Computed values

r²SCAN0 gives vanadium replacing Ti in Mg₂TiO₄ (magnesium orthotitanate) [Pbam, no. 55] (1 in 4) (remark: doubtful) a calculated widest DOS gap near the Fermi level EF of 4.309 eV.
WC predicts that the N(O) defect (site 1 of 2) in LiBC₂O₄F₂ [Cmcm, no. 63] (1 in 16) has a calculated widest DOS gap near the Fermi level EF of 1.818 eV and a calculated E_gap (HOMO-LUMO) of 1.818 eV.